Calculated properties

r2SCANh gives a neutral silicon-site vacancy (V_Si) (site 1 of 3) in ordered TiPtGe₀.₂₅Si₀.₇₅ (R3m, rhombohedral) (calculated in a cell of 36 atoms) a net spin moment of the cell of 2 μB and a largest spin moment on one atom of 0.274 μB.

SevenNet-l3i5 (machine-learned potential) gives neutral copper at an interstitial site (Cuᵢ) in sodium peroxide (P6₃/mmc, hexagonal) (O-rich limit, 32-atom supercell) a formation energy of 0.86 eV.

MACE-MPA-0 (machine-learned potential) predicts that a neutral rhodium-on-yttrium antisite defect (Rh_Y) (next to 3 Mg, 12 Rh and 1 Y) in MgRh₈Y₃ (Cm, monoclinic) (36-atom cell, chemical potentials of the pure elements) has a formation energy of 3.07 eV.

HSE06 predicts that substitutional silicon on the bismuth site (Si_Bi) in AuBiPd₂ (Fm3̄m, cubic) (on 1 of 8 sublattice sites) (remark: doubtful) has a substitution energy of -0.19 eV.

PBEsol predicts that Cr₅V₃ (P4/mmm, tetragonal) has a volume of 11.7 Å³/atom.

MGGAC predicts that TaW₄ (1 0 0) (I4/m, tetragonal) (17.8 Å thick film) has a work function of 4.45 eV.

HSE06 predicts that substitutional tantalum on the tungsten site (Ta_W) (site 1 of 2) in O₈W₃ (P2/c, monoclinic) (on 1 of 12 sublattice sites) (remark: doubtful: the cell isn't fully relaxed) has a density of states within about 0.4 eV of the Fermi level of 0.176 states/eV per atom.

PET-MAD-S 1.6 (machine-learned potential) gives Au₃BaSi (P4/nmm, tetragonal) a formation energy of -0.61 eV/atom.

PET-OMat-S (machine-learned potential) predicts that substitutional boron on the carbon site (B_C) (site 4 of 8) in C₈MoSi₃Ta₄ (P3m1, trigonal) (on 1 of 24 sublattice sites) has a substitution energy of 0.30 eV.

HSE06 gives Fe substituting for Al in PdAl (P213) (1 in 16) a density of states within about 0.4 eV of the Fermi level of 0.236 states/eV per atom, a spin polarisation near the Fermi level of 8.30 %, a net spin moment of the cell of 4.117 μB and a largest spin moment on one atom of 3.743 μB.

HSE06 gives Na₂O₄PTl (I4̄2m, tetragonal) a volume of 14.8 Å³/atom.

DD-RSH-CAM gives substitutional tellurium on the germanium site (Te_Ge) in phenacite-type germanium nitride (on 1 of 12 sublattice sites) a calculated widest gap near the Fermi level of 2.769 eV and a calculated gap between filled and empty levels of 2.769 eV.

PBEsol predicts that the (11-20) surface of Rb2K2CdP2 (R-3m) (11.6 Å film) has an ionization energy of 2.64 eV.

BEEF-vdW gives Fe3Pt5Co2 (P2/m) a net magnetic moment of 1.49 μB/atom.

BEEF-vdW gives AlAs₄BGa₂ (112̄0) (R3m, rhombohedral) (5.8 Å thick film) an electron affinity of 4.66 eV.

r2SCAN+SOC predicts that Hf₂Mg₃N₆Ta (1 0 0) (C2/m, monoclinic) (19.9 Å thick film) has a density of states within about 0.2 eV of the Fermi level of 0.160 states/eV per atom.

LDA gives substitutional phosphorus on the sulfur site (P_S) (site 1 of 2) in ordered CdS₀.₆Se₀.₄ (Cm, monoclinic) (on 1 of 9 sublattice sites) (remark: doubtful: it includes the strain energy of another functional's geometry) a substitution energy of 2.44 eV.

TASK gives the (110) surface of Ta4NbMo5 (P4/mmm) (9.0 Å film) (remark: doubtful) a density of states within about 0.2 eV of the Fermi level of 0.669 states/eV per atom.

PBEsol gives Co₃IrMn₄Rh₄Si₄ (P4̄3m, cubic) a volume of 12.2 Å³/atom.

rVV10 gives a 2D slab of TaTe₈Zr₃ (R3̄m, rhombohedral) (2-layer) a work function of 4.81 eV.

MACE-MPA-0 (machine-learned potential) predicts that a neutral oxygen interstitial (Oᵢ) in La₃O₇Sb (Cmcm, orthorhombic) (44-atom cell, chemical potentials of the pure elements) has a formation energy of 0.87 eV.

PBEsol gives Au substituting for Cu (site 1 of 2) in Cu3AsS4 (I-42m) (1 in 12) a density of states within about 0.4 eV of the Fermi level of 0.282 states/eV per atom.

HSE06 predicts that substitutional barium on the strontium site (Ba_Sr) in LaSi₄Sr (I4̄m2, tetragonal) (on 1 of 9 sublattice sites) has a density of states within about 0.4 eV of the Fermi level of 0.259 states/eV per atom.

BEEF-vdW predicts that In2Al2P3As (Fmm2) has a calculated widest gap near the Fermi level of 1.281 eV and a calculated gap between filled and empty levels of 1.281 eV.

HSE06 gives AlGaMgTe₄ (C2, monoclinic) a hole mass (harmonic mean over directions) of 0.658 m_e and an energy of mixing from MgGa2Te4 and MgAl2Te4 in the I-4 structure of 1.258 meV/atom.

rMS-RPBEl predicts that a neutral niobium-site vacancy (V_Nb) (site 2 of 4) in Al₃C₄Nb₈Ru (Imm2, orthorhombic) (calculated in a cell of 32 atoms) has a density of states within about 0.4 eV of the Fermi level of 0.406 states/eV per atom.

PBEsol predicts that Al substituting for Ga in SrMgPd2Ga (I-4m2) (1 in 5) has a density of states within about 0.4 eV of the Fermi level of 0.447 states/eV per atom.

optB88-vdW gives CuLa₃Pt (C2/m, monoclinic) a density of states within about 0.2 eV of the Fermi level of 0.941 states/eV per atom.

HSE06 gives BiGeNaTe₃ (112̄0) (P3m1, trigonal) (8.6 Å thick film) an electron affinity of 3.40 eV.

r2SCAN gives PdPtTa₆ (Pm3̄, cubic) a bulk modulus of 231 GPa.

LDA predicts that a neutral gallium-site vacancy (V_Ga) (site 3 of 5) in ordered In₀.₃₇₅Ga₀.₆₂₅Se (P3m1, trigonal) (calculated in a cell of 64 atoms) (remark: doubtful) has a net spin moment of the cell of 0.299 μB and a largest spin moment on one atom of 0.021 μB.

r2SCAN gives GaGeMn₆ (Amm2, orthorhombic) a density of states within about 0.4 eV of the Fermi level of 0.633 states/eV per atom, a spin polarisation near the Fermi level of 14.78 % and a largest spin moment on one atom of 2.759 μB.